Simulation summary

Q: What does transition-state theory with Eckart tunneling on r2SCAN-D4//ωB97X-D3(BJ) give for the gas-phase protolysis Rh(EtCp)(chd) + HCl → Rh(chd)Cl + EtCpH (EtCpH: 1-ethylcyclopentadiene, chd: 1,3-cyclohexadiene) (remark: the same calculation in ωB97M-V missed its lab check on rates)?
A: The log10 of the bimolecular rate constant in cm³/(molecule·s) at 100 °C (high-pressure limit) is -23.0, the log10 of the bimolecular rate constant in cm³/(molecule·s) at 200 °C (high-pressure limit) is -21.0, the log10 of the bimolecular rate constant in cm³/(molecule·s) at 300 °C (high-pressure limit) is -19.7 and the log10 of the bimolecular rate constant in cm³/(molecule·s) at 400 °C (high-pressure limit) is -18.7.

Q: What does transition-state theory with Eckart tunneling on r2SCAN-D4//ωB97X-D3(BJ) give for TaH(CH3O)4 + H2 → TaH2(CH3O)3 + CH3OH (gas-phase protonolysis) (remark: the same calculation in ωB97M-V missed its lab check on rates)?
A: The log10 of the bimolecular rate constant in cm³/(molecule·s) at 100 °C (high-pressure limit) is -28.7, the log10 of the bimolecular rate constant in cm³/(molecule·s) at 200 °C (high-pressure limit) is -25.2, the log10 of the bimolecular rate constant in cm³/(molecule·s) at 300 °C (high-pressure limit) is -22.9 and the log10 of the bimolecular rate constant in cm³/(molecule·s) at 400 °C (high-pressure limit) is -21.3.

Task: estimate the transition-state theory with Eckart tunneling on ωB97M-V//ωB97X-D3(BJ) result for the gas-phase OA reaction Ir(hfac)(CO) + CH3CH2I ⟶ Ir(C2H5)(hfac)I(CO) (hfac: hexafluoroacetylacetonate) (remark: this method missed its lab check on rates; overstated, as the saddle lies below the reactants; may be far slower at low pressure; backside and radical paths weren't searched).
Answer: log10 of the bimolecular rate constant in cm³/(molecule·s) at 100 °C (high-pressure limit) -9.7, log10 of the bimolecular rate constant in cm³/(molecule·s) at 200 °C (high-pressure limit) -9.7, log10 of the bimolecular rate constant in cm³/(molecule·s) at 300 °C (high-pressure limit) -10.2 and log10 of the bimolecular rate constant in cm³/(molecule·s) at 400 °C (high-pressure limit) -10.9

Task: estimate the transition-state theory with Eckart tunneling on r2SCAN-D4//ωB97X-D3(BJ) result for the gas-phase protolysis AlH(CH3)(OH) + H2O → AlH(OH)2 + CH4 (remark: the same calculation in ωB97M-V missed its lab check on rates; overstated, as the saddle lies below the reactants).
Answer: log10 of the bimolecular rate constant in cm³/(molecule·s) at 100 °C (high-pressure limit) -10.4, log10 of the bimolecular rate constant in cm³/(molecule·s) at 200 °C (high-pressure limit) -11.0, log10 of the bimolecular rate constant in cm³/(molecule·s) at 300 °C (high-pressure limit) -11.3 and log10 of the bimolecular rate constant in cm³/(molecule·s) at 400 °C (high-pressure limit) -11.5

Task: estimate the transition-state theory with Eckart tunneling on ωB97M-V//ωB97X-D3(BJ) result for the gas-phase abstraction Nb(CH3)3Cl2 + NH2 → Nb(CH2)(CH3)2Cl2 + NH3 (remark: not checked against measurements).
Answer: log10 of the bimolecular rate constant in cm³/(molecule·s) at 100 °C (high-pressure limit) -15.6, log10 of the bimolecular rate constant in cm³/(molecule·s) at 200 °C (high-pressure limit) -15.0, log10 of the bimolecular rate constant in cm³/(molecule·s) at 300 °C (high-pressure limit) -14.6 and log10 of the bimolecular rate constant in cm³/(molecule·s) at 400 °C (high-pressure limit) -14.3

Q: What does transition-state theory with Eckart tunneling on PBE0-D3(BJ)//ωB97X-D3(BJ) give for the bimolecular gas-phase exchange TaHI4 + SiH4 → TaH2I3 + SiH3I (remark: not checked against measurements)?
A: The log10 of the bimolecular rate constant in cm³/(molecule·s) at 100 °C (high-pressure limit) is -23.8, the log10 of the bimolecular rate constant in cm³/(molecule·s) at 200 °C (high-pressure limit) is -21.6, the log10 of the bimolecular rate constant in cm³/(molecule·s) at 300 °C (high-pressure limit) is -20.1 and the log10 of the bimolecular rate constant in cm³/(molecule·s) at 400 °C (high-pressure limit) is -19.1.

Task: estimate the transition-state theory with Eckart tunneling on PW6B95-D3(BJ)//ωB97X-D3(BJ) result for the bimolecular gas-phase exchange Ti(CH3)Br3 + Al(CH3)3 → Ti(CH3)2Br2 + Al(CH3)2Br (remark: not checked against measurements; a lower saddle may exist; overstated, as the saddle lies below the reactants).
Answer: log10 of the bimolecular rate constant in cm³/(molecule·s) at 100 °C (high-pressure limit) -15.1, log10 of the bimolecular rate constant in cm³/(molecule·s) at 200 °C (high-pressure limit) -15.1, log10 of the bimolecular rate constant in cm³/(molecule·s) at 300 °C (high-pressure limit) -15.1 and log10 of the bimolecular rate constant in cm³/(molecule·s) at 400 °C (high-pressure limit) -15.1

Task: estimate the transition-state theory with Eckart tunneling on r2SCAN-D4//ωB97X-D3(BJ) result for the formation of PtH(CH2CHCH2)2(CH3) from Pt(CH2CHCH2)2 and CH4 by gas-phase oxidative addition (remark: the same calculation in ωB97M-V missed its lab check on rates; may be far slower at low pressure).
Answer: log10 of the bimolecular rate constant in cm³/(molecule·s) at 100 °C (high-pressure limit) -36.4, log10 of the bimolecular rate constant in cm³/(molecule·s) at 200 °C (high-pressure limit) -31.4, log10 of the bimolecular rate constant in cm³/(molecule·s) at 300 °C (high-pressure limit) -28.0 and log10 of the bimolecular rate constant in cm³/(molecule·s) at 400 °C (high-pressure limit) -25.6

Task: estimate the transition-state theory with Eckart tunneling on PW6B95-D3(BJ)//ωB97X-D3(BJ) result for the gas-phase abstraction Al(CH3)2Cl + NH2 → Al(CH2)(CH3)Cl + NH3 (remark: overstated, as the saddle lies below the reactants).
Answer: log10 of the bimolecular rate constant in cm³/(molecule·s) at 100 °C (high-pressure limit) -9.5, log10 of the bimolecular rate constant in cm³/(molecule·s) at 200 °C (high-pressure limit) -10.0, log10 of the bimolecular rate constant in cm³/(molecule·s) at 300 °C (high-pressure limit) -10.5 and log10 of the bimolecular rate constant in cm³/(molecule·s) at 400 °C (high-pressure limit) -10.8

Task: estimate the transition-state theory with Eckart tunneling on PW6B95-D3(BJ)//ωB97X-D3(BJ) result for the gas-phase reaction Mo(cyclo[CH2CHCHCHCHCHCH])(CO)2 + Si(CH3)(OSiH3)3 → Mo(cyclo[CH2CHCHCHCHCHCH])(Si(OSiH3)3)(CH3)(CO)2 (second reactant: a molecular model of a methyl; surface modeled: a low-k organosilicate) (remark: not checked against measurements).
Answer: log10 of the bimolecular rate constant in cm³/(molecule·s) at 100 °C (high-pressure limit) -19.3, log10 of the bimolecular rate constant in cm³/(molecule·s) at 200 °C (high-pressure limit) -19.0, log10 of the bimolecular rate constant in cm³/(molecule·s) at 300 °C (high-pressure limit) -18.7 and log10 of the bimolecular rate constant in cm³/(molecule·s) at 400 °C (high-pressure limit) -18.5

Q: What does transition-state theory with Eckart tunneling on ωB97M-V//ωB97X-D3(BJ) give for the formation of CuH(CH3)I from CuI and CH4 by gas-phase oxidative addition (remark: this method missed its lab check on rates; needs a change of spin, so may be far slower; may be far slower at low pressure; a path in another spin may be far faster)?
A: The log10 of the high-pressure-limit rate constant (cm³ molecule⁻¹ s⁻¹) for the triplet pathway at 100 °C is -61.4, the log10 of the high-pressure-limit rate constant (cm³ molecule⁻¹ s⁻¹) for the triplet pathway at 200 °C is -50.7, the log10 of the high-pressure-limit rate constant (cm³ molecule⁻¹ s⁻¹) for the triplet pathway at 300 °C is -43.6 and the log10 of the high-pressure-limit rate constant (cm³ molecule⁻¹ s⁻¹) for the triplet pathway at 400 °C is -38.5.

Task: estimate the transition-state theory with Eckart tunneling on PW6B95-D3(BJ)//ωB97X-D3(BJ) result for the gas-phase ligand exchange Ni(tmeda)Cl2 + SiH2I2 → Ni(tmeda)ClI + SiH2ClI (tmeda: tetramethylethylenediamine) (remark: not checked against measurements).
Answer: log10 of the bimolecular rate constant in cm³/(molecule·s) at 100 °C (high-pressure limit) -20.1, log10 of the bimolecular rate constant in cm³/(molecule·s) at 200 °C (high-pressure limit) -19.4, log10 of the bimolecular rate constant in cm³/(molecule·s) at 300 °C (high-pressure limit) -18.9 and log10 of the bimolecular rate constant in cm³/(molecule·s) at 400 °C (high-pressure limit) -18.5

Task: estimate the transition-state theory with Eckart tunneling on PW6B95-D3(BJ)//ωB97X-D3(BJ) result for the bimolecular gas-phase exchange Ti(CH3)Cl3 + AlCl3 → TiCl4 + Al(CH3)Cl2 (remark: not checked against measurements; overstated, as the saddle lies below the reactants).
Answer: log10 of the bimolecular rate constant in cm³/(molecule·s) at 100 °C (high-pressure limit) -14.2, log10 of the bimolecular rate constant in cm³/(molecule·s) at 200 °C (high-pressure limit) -14.3, log10 of the bimolecular rate constant in cm³/(molecule·s) at 300 °C (high-pressure limit) -14.4 and log10 of the bimolecular rate constant in cm³/(molecule·s) at 400 °C (high-pressure limit) -14.5

Task: estimate the transition-state theory with Eckart tunneling on CCSD(T)//ωB97X-D3(BJ) result for Ta(CH3)3Cl2 + HCOOH → Ta(HCOO)(CH3)2Cl2 + CH4 (gas-phase protonolysis) (remark: the same calculation in ωB97M-V missed its lab check on rates; its basis overbinds saddles with such heavy atoms, so the barrier is probably too low).
Answer: log10 of the bimolecular rate constant in cm³/(molecule·s) at 100 °C (high-pressure limit) -16.6, log10 of the bimolecular rate constant in cm³/(molecule·s) at 200 °C (high-pressure limit) -16.3, log10 of the bimolecular rate constant in cm³/(molecule·s) at 300 °C (high-pressure limit) -16.1 and log10 of the bimolecular rate constant in cm³/(molecule·s) at 400 °C (high-pressure limit) -16.0

Q: What does transition-state theory with Eckart tunneling on CCSD(T)//ωB97X-D3(BJ) give for the gas-phase protolysis SiBr3OH + H2O → SiBr2(OH)2 + HBr (remark: the same calculation in ωB97M-V missed its lab check on rates; part of the path wasn't followed, so the barrier may be higher; its basis overbinds saddles with such heavy atoms, so the barrier is probably too low)?
A: The log10 of the bimolecular rate constant in cm³/(molecule·s) at 100 °C (high-pressure limit) is -23.5, the log10 of the bimolecular rate constant in cm³/(molecule·s) at 200 °C (high-pressure limit) is -21.6, the log10 of the bimolecular rate constant in cm³/(molecule·s) at 300 °C (high-pressure limit) is -20.3 and the log10 of the bimolecular rate constant in cm³/(molecule·s) at 400 °C (high-pressure limit) is -19.3.

Task: estimate the transition-state theory with Eckart tunneling on PBE0-D3(BJ)//ωB97X-D3(BJ) result for the gas-phase protolysis NiCp2 + PH3 → Ni(PH2)Cp + CpH (remark: the same calculation in ωB97M-V missed its lab check on rates).
Answer: log10 of the bimolecular rate constant in cm³/(molecule·s) at 100 °C (high-pressure limit) -27.6, log10 of the bimolecular rate constant in cm³/(molecule·s) at 200 °C (high-pressure limit) -24.4, log10 of the bimolecular rate constant in cm³/(molecule·s) at 300 °C (high-pressure limit) -22.2 and log10 of the bimolecular rate constant in cm³/(molecule·s) at 400 °C (high-pressure limit) -20.7

Q: What does transition-state theory with Eckart tunneling on PBE0-D3(BJ)//ωB97X-D3(BJ) give for the bimolecular gas-phase exchange RhCl3 + BBr3 → RhBrCl2 + BBr2Cl (remark: not checked against measurements; in ωB97M-V at 300 °C it's limited by collisions, so only an upper bound; a ground state's spin is unsure; a lower saddle may exist; overstated, as the saddle lies below the reactants)?
A: The log10 of the bimolecular rate constant in cm³/(molecule·s) at 100 °C (high-pressure limit) is -9.7, the log10 of the bimolecular rate constant in cm³/(molecule·s) at 200 °C (high-pressure limit) is -9.6, the log10 of the bimolecular rate constant in cm³/(molecule·s) at 300 °C (high-pressure limit) is -9.6 and the log10 of the bimolecular rate constant in cm³/(molecule·s) at 400 °C (high-pressure limit) is -9.6.